DFT results

Q: What does HSE06 give for As substituting for Ge in Ta6AlGe (Pm-3) (1 in 4)?
A: The substitution energy is -0.31 eV.